DFT results

| crystal | space group | theory | lowest zone-centre optic mode frequency (negative when imaginary) [cm^-1] |
|---|---|---|---|
| LaRu2AlO6 | Pmn2_1 | DFT-PBEsol | 100.8 |
| Ni2CuAl2 | R3m | PET-OMat-S (machine-learned potential) | 82.87 |
| VRuCoGa | P4mm | PET-OMat-S (machine-learned potential) | 151.5 |
| V2CuGa | P21/m | PET-OMat-S (machine-learned potential) | 70.70 |